First-principles data

According to r2SCAN+rVV10, monoclinic (P21/c) Hf0.5Zr0.5O2 with Sn on 6.25% of the cation sites and uncompensated vacancies on 1.56% of the O sites (stress-free, one quasi-random Hf15Zr15Sn2O63 cell) has a mean Born effective charge of Sn of 3.98 e, a mean Born effective charge of Hf of 5.19 e, a mean Born effective charge of Zr of 5.27 e and a mean Born effective charge of O of -2.62 e.
At the r2SCAN+rVV10 level, monoclinic (P21/c) HfO2 with Sn on 6.25% of the cation sites (clamped to the polar phase's (111) plane at +2% biaxial strain, in its own lowest orientation, one quasi-random Hf30Sn2O64 cell) shows a mean Born effective charge of Sn of 4.55 e, a mean Born effective charge of Hf of 5.15 e and a mean Born effective charge of O of -2.56 e.
According to r2SCAN+rVV10, tetragonal (P42/nmc) HfO2 with Sn on 25% of the cation sites (stress-free, one quasi-random Hf24Sn8O64 cell) (remark: the tetragonal cell is distorted, and is tetragonal only on average) has a mean Born effective charge of Sn of 4.35 e, a mean Born effective charge of Hf of 5.18 e and a mean Born effective charge of O of -2.49 e.
According to r2SCAN+rVV10, t-phase ZrO2 (space group P42/nmc) with 18.8 cation% Sn (0 GPa, Zr26Sn6O64 quasirandom supercell, single configuration) has a mean Born effective charge of Sn of 4.43 e, a mean Born effective charge of Zr of 5.38 e and a mean Born effective charge of O of -2.60 e.